Computed values

According to r2SCANh, CaBiGaTiO$_{6}$ in Pc, #7 has a computed band gap of 3.55 eV.